Calculated properties

Crystal & Space group & Case & Theory & Remark & Surface energy [J/m2] \\
\hline
(11$\bar{2}$0)-oriented Zr$_{6}$RuBi$_{2}$ surface & P$\bar{6}$2m & - & r2SCAN & - & 1.3 \\
Mn3CoRu9 & P1 & (1-20) surface & r2SCAN & - & 2.5 \\
(100)-oriented Zr$_{3}$Ga$_{3}$Al surface & C2/m & - & r2SCAN & - & 1.7 \\
(211)-oriented B2 YRh surface & Pm$\bar{3}$m & - & LDA & - & 1.6 \\
(31$\bar{1}$)-oriented Ba$_{3}$Bi$_{2}$(PO$_{4}$)$_{4}$ surface & C2/c & - & r2SCAN & - & 0.6 \\
(011)-oriented Ba$_{2}$ZnP$_{2}$ surface & Ibam & - & r2SCAN+rVV10 & - & 0.7 \\
(112)-oriented SrMg$_{2}$V$_{2}$O$_{8}$ surface & I4$_{1}$cd & - & r2SCAN & perhaps lowered by a distortion & 1.0 \\
(101)-oriented Sc$_{5}$Ru surface & C2/m & - & r2SCAN+rVV10 & perhaps lowered by a distortion & 1.4 \\
(100)-oriented Ba$_{17}$PbCr$_{12}$S$_{36}$ surface & C2 & - & r2SCAN & - & 0.7 \\
(023)-oriented Sc$_{4}$SiS$_{2}$ surface & Cmcm & - & r2SCAN+rVV10 & - & 1.3 \\
Hf3CuGa3 & Cmcm & (130) surface & r2SCAN & - & 1.9 \\
(110)-oriented GaAlTe$_{3}$ surface & Cc & - & r2SCAN & may be polar & 0.4 \\